At the DFT-PBEsol level, SnCdCu₂S₂Se₂ (C2, monoclinic) shows a formation energy of -0.39 eV per atom. At the DFT-HSE06 level, GaIn₂Cu₃Te₆ (Cm, monoclinic) shows a formation energy of -0.37 eV per atom. At the AM05 level, YRuPdSi2 (I-4m2) shows a formation energy of -0.97 eV per atom. According to DFT-r2SCAN, ordered Zn₀.₅Cd₀.₅HOCl (P3m1, trigonal) has a formation energy of -1.27 eV per atom. At the PET-MAD-S 1.6 (machine-learned potential) level, PbMg3SeTe3 (Pmm2) shows a formation energy of -0.93 eV per atom. According to DFT-r2SCAN, ZnCu₂GeSe₃Te (Cm, monoclinic) has a formation energy of -0.37 eV per atom. At the SevenNet-0 (machine-learned potential) level, Nb₂TiSi₂C₅ (P3m1, trigonal) shows a formation energy of -0.14 eV per atom. According to PET-MAD-S 1.6 (machine-learned potential), ordered ZnSe₀.₂₅S₀.₅Te₀.₂₅ (Cm, monoclinic) has a formation energy of -0.82 eV per atom. According to TM, SnPb₄Se₂Te₃ (R3m, rhombohedral) (remark: doubtful: it includes the strain energy of another functional's geometry) has a formation energy of -0.43 eV per atom. According to DFT (LDA), TiRu3B (Pm-3m) has a formation energy of -0.27 eV per atom. According to DFT-r2SCAN, Al₂Sr₂Si₂P₃N₃ (P1, triclinic) has a formation energy of -1.01 eV per atom. At the rev-vdW-DF2 level, AuTi₂B₂ (Cmmm, orthorhombic) (remark: doubtful: it includes the strain energy of another functional's geometry) shows a formation energy of -0.77 eV per atom.